compound & space group & case & method & remark & result \\
\hline
gallium(III) antimonide & F-43m & PKA on the Ga sublattice, [0.34 0.92 -1] knock-on in a 144-atom cell at 0 K, 4-fold coordinated by Sb, launched 49° from the vector to a bonded neighbour, initial line of flight passing 1.1 Å from the Ga atom 4.2 Å ahead & r2SCAN molecular dynamics & not checked against measurements & stored defect energy after relaxation (6.91 eV PKA) 4.08 eV \\
diantimony tritelluride & - & PKA on the Te sublattice, tetradymite structure, PKA bonded to 3 Sb, 140-atom supercell at 0 K, r2SCAN+rVV10 lattice constants, recoil direction [0.68 -1 0.32 0.05], 28° off the nearest bond direction, impact parameter 1.2 Å to the Te atom 4.1 Å ahead, single trajectory at a PKA energy of 18.8 eV & RPBE on r2SCAN geometries & not checked against measurements & E_stored (relaxed defect configuration) 3.26 eV \\
hafnium(IV) oxide & - & PKA on the O sublattice, monoclinic baddeleyite, a < b < c, β = 99°, 3-fold coordinated by Hf, 192-atom cell at 0 K, recoil about 3° off [-100] and 59° from the nearest bond direction, path passing 1.0 Å from the Hf atom 3.4 Å ahead & r2SCAN molecular dynamics & not checked against measurements & stored defect energy after relaxation (42.8 eV PKA) 4.87 eV \\